Simulation summary

## gaseous Ta(NtBu)(NEtMe)3, name: (tert-butylimido)tris(ethylmethylamido)tantalum (TBTEMT)
G0W0@ωB97X-D3(BJ)//ωB97X-D3(BJ) results
remark: not checked against measurements
negative of the energy of occupied level 31 relative to vacuum, counted from the highest, degenerate levels grouped: 27.0 eV

## gaseous CuH(hfac), name: (hexafluoroacetylacetonato)hydridocopper
G0W0@ωB97X-D3(BJ)//ωB97X-D3(BJ) results
remark: not checked against measurements
negative of the energy of occupied level 31 relative to vacuum, counted from the highest, degenerate levels grouped: 20.7 eV
negative of the energy of occupied level 32 relative to vacuum, counted from the highest, degenerate levels grouped: 21.4 eV
negative of the energy of occupied level 33 relative to vacuum, counted from the highest, degenerate levels grouped: 22.4 eV
negative of the energy of occupied level 34 relative to vacuum, counted from the highest, degenerate levels grouped: 24.1 eV
negative of the energy of occupied level 35 relative to vacuum, counted from the highest, degenerate levels grouped: 25.0 eV
negative of the energy of occupied level 36 relative to vacuum, counted from the highest, degenerate levels grouped: 26.0 eV

## gaseous MoOCl(NEt2), name: chloro(diethylamido)oxomolybdenum
G0W0@ωB97X-D3(BJ)//ωB97X-D3(BJ) results
remark: not checked against measurements; a ground state's spin is unsure
negative of the energy of occupied level 31 relative to vacuum, counted from the highest, degenerate levels grouped: 28.0 eV